Computed values

* monoclinic LiAg3In2Cl6 [C2]: r2SCAN me* 0.74 m_0
* monoclinic Mg2Ge3O8 [C2/m]: PBEsol+D3(BJ) me* 0.33 m_0
* triclinic ordered AgMgInTe0.5Se2.5 [P1]: HSE06 me* 0.15 m_0
* triclinic Al4SeS3Cl4 [P1]: rMS-RPBEl (remark: doubtful) me* 0.52 m_0
* tetragonal LaScNb2O8 [I-4]: r2SCAN (remark: doubtful) me* 2.21 m_0
* GaBiSSe3 [P1]: r2SCAN me* 0.38 m_0
* rhombohedral Cd2Be5Te7 [R3m]: r2SCAN me* 0.40 m_0
* trigonal Sc2O2S [P-3m1]: PBEsol me* 0.78 m_0